Computed values

Compound, Symmetry, Case, Method, Density of electronic states g(E) within roughly 0.2 eV on either side of the Fermi level [states/eV per atom], ⟨v_F⟩ [10⁵ m/s], ⟨σ_∥⟩ (tension positive) [GPa]
4H-Ag, P63/mmc, -1% biaxial strain in the (0001) plane, DFT (PBEsol), 0.271, 13.63, -2.109